DFT results

crystal & symmetry & system & method & remark & VBM depth below vacuum [eV] \\
\hline
ScInN2 & I41/amd & (001) surface, 9.1 Å film & LAK & - & 3.9 \\
SnGeSeTe(112̄0) slab & R3m, no. 160 & film 4.2 angstroms in thickness & GGA-PBE & - & 4.7 \\
InGa₃P₄(112̄0) slab & P3m1, no. 156 & film 7.9 angstroms in thickness & GGA-PBE & - & 5.5 \\
WSeTe & P3̄m1, no. 164 & two-dimensional (2D) nanosheet, layer count 2 & rev-vdW-DF2 & doubtful & 5.4 \\
theta-Al₂O₃(100) slab & - & film 17.4 angstroms in thickness & GGA-PBE & - & 6.8 \\
Si(111) slab & - & 12.6 Å film with H-terminated surfaces & HSEsol & - & 5.2 \\
InGaAlBSb₄(010) slab & Cm, no. 8 & film 4.3 angstroms in thickness & GGA-PBE & - & 5.1 \\
SnSeS(110) slab & Imma, no. 74 & film 5.4 angstroms in thickness & GGA-PBE & - & 5.7 \\
MgZn₂Se₃(112̄0) slab & P3m1, no. 156 & film 8.1 angstroms in thickness & r²SCAN & - & 6.1 \\
B1 RbF(001) slab & - & film 16.8 angstroms in thickness & HSE06@PBE & - & 7.5 \\
InSbSTe₂ & R3m, no. 160 & two-dimensional (2D) nanosheet, layer count 2 & r2SCAN+D3(BJ) & doubtful & 5.6 \\
rocksalt NaBr(110) slab & Fm3̄m, no. 225 & film 8.4 angstroms in thickness & GGA-PBEsol & - & 6.1 \\